Task: estimate the DFT (r2SCAN) result for Ge on the Hf site in ordered Hf0.5Zr0.5O2 (No. 7) (net spin 1 μB at charge -1 and 0 μB at charge -2) (remark: one charge is never the lowest (negative U); such barriers missed their lab check, and real ones can be far lower).
Answer: Eb,n (classical, CC diagram, q = -1 before capture) 0.05 eV and Marcus-theory energy barrier to electron capture, initial charge -1 0.04 eV

Task: estimate the DD-r2SCAN result for the complex formed by W on the In site and Sn on the Ga site in InGaZnO4 (No. 10) (with its cations ordered, on the In site with 6 O neighbours at a mean 2.19 Å, net spin 1 μB at charge +3 and 2 μB at charge +2) (remark: the same atoms are lower as another defect; the pair isn't bound at some charges; from an extrapolated curve; such barriers missed their lab check, and real ones can be far lower).
Answer: Eb,n (classical, CC diagram, q = +3 before capture) 0.02 eV

Task: estimate the hybrid DFT (HSE06) result for the complex formed by a vacant In site and Ga on the In site in c-In2O3 (on the In site with 6 O neighbours at a mean 2.19 Å and the In site with 6 O neighbours at a mean 2.19 Å, net spin 0 μB at charge -1 and 1 μB at charge -2, in a metastable form at charge -1) (remark: a lower electronic state was found; one charge is never the lowest (negative U); one vibration describes it poorly; the host also self-traps holes; such barriers missed their lab check, and real ones can be far lower).
Answer: hole capture barrier Eb (classical, CCD, initial charge state q = -2) 0.13 eV

Q: What does HISS give for the complex formed by a substitutional Sb dopant and a substitutional As dopant in diamond cubic Si (net spin 0 μB at charge +2 and 1 μB at charge +1) (remark: the pair isn't bound at some charges; such barriers missed their lab check, and real ones can be far lower)?
A: The hole capture barrier Eb (classical, CCD, initial charge state q = +1) is 0.92 eV.

Q: What does DD-r2SCAN give for Mg on Hf's site next to a vacancy of O in monoclinic HfO2 (P21/c) (on the O site with 3 Hf neighbours at a mean 2.08 Å, net spin 1 μB at charge +1 and 0 μB at charge 0) (remark: one charge is never the lowest (negative U); the host also self-traps holes; from an extrapolated curve; such barriers missed their lab check, and real ones can be far lower)?
A: The hole capture barrier Eb (classical, CCD, initial charge state q = 0) is 0.00 eV and the activation barrier for capture of a hole at charge 0, Marcus model is 0.01 eV.

Q: What does hybrid DFT (HSE06) give for the complex formed by the O self-interstitial and Zr on the Si site in α-quartz SiO2 (net spin 0 μB at charge 0 and 1 μB at charge -1) (remark: a lower electronic state was found; from an extrapolated curve; such barriers missed their lab check, and real ones can be far lower)?
A: The Eb,n (classical, CC diagram, q = 0 before capture) is 0.04 eV, the Marcus-theory energy barrier to electron capture, initial charge 0 is 0.00 eV and the activation barrier for capture of a hole at charge -1, Marcus model is 0.00 eV.

Task: estimate the hybrid DFT (HSE06) result for interstitial Ta in beta-Si3N4 (P63/m) (net spin 3 μB at charge +2 and 2 μB at charge +1) (remark: from an extrapolated curve; such barriers missed their lab check, and real ones can be far lower).
Answer: Eb,n (classical, CC diagram, q = +2 before capture) 2.19 eV

Q: What does hybrid DFT (HSE06) give for the complex formed by the N self-interstitial and the H interstitial in hexagonal GaN (net spin 0 μB at charge +2 and 1 μB at charge +1) (remark: the pair isn't bound at some charges; from an extrapolated curve; such barriers missed their lab check, and real ones can be far lower)?
A: The Eb,n (classical, CC diagram, q = +2 before capture) is 0.88 eV.

Q: What does HISS give for Mn on the Ti site in tetragonal SrTiO3 (No. 140) (net spin 3 μB at charge 0 and 4 μB at charge -1) (remark: the carrier changes its orbital on the way; depends on the cell's size; may include a distortion of the host itself; from an extrapolated curve; such barriers missed their lab check, and real ones can be far lower)?
A: The Eb,n (classical, CC diagram, q = 0 before capture) is 0.01 eV.

Task: estimate the DFT (r2SCAN) result for Se on the O site in β-Ga2O3 (on the O site with 3 Ga neighbours at a mean 1.91 Å, net spin 0 μB at charge +4 and 1 μB at charge +3, in a metastable form at charge +4) (remark: it has rearranged away from the named sites; one charge is never the lowest (negative U); an unsure charge correction; from an extrapolated curve; such barriers missed their lab check, and real ones can be far lower).
Answer: Eb,n (classical, CC diagram, q = +4 before capture) 0.10 eV and Marcus-theory energy barrier to electron capture, initial charge +4 0.05 eV

Q: What does DFT (r2SCAN) give for F on O's site next to interstitial H in α-Al2O3 (R-3c) (net spin 0 μB at charge +2 and 1 μB at charge +1, in a metastable form at charge +2) (remark: one charge is never the lowest (negative U); the pair isn't bound at some charges; one vibration describes it poorly; from an extrapolated curve; such barriers missed their lab check, and real ones can be far lower)?
A: The Eb,n (classical, CC diagram, q = +2 before capture) is 0.36 eV, the Marcus-theory energy barrier to electron capture, initial charge +2 is 0.20 eV and the activation barrier for capture of a hole at charge +1, Marcus model is 0.01 eV.

Q: What does hybrid DFT (HSE06) give for Rh on the Ti site in rutile (TiO2) (net spin 2 μB at charge +1 and 1 μB at charge 0, in a metastable form at charge +1 and 0) (remark: depends on the cell's size; the host also self-traps holes; such barriers missed their lab check, and real ones can be far lower)?
A: The hole capture barrier Eb (classical, CCD, initial charge state q = 0) is 0.01 eV and the activation barrier for capture of a hole at charge 0, Marcus model is 0.00 eV.